Calculations on CaMgCu2P2 (#164) with HSE (remark: doubtful) yield a calculated direct gap Eg,dir of 1.559 eV.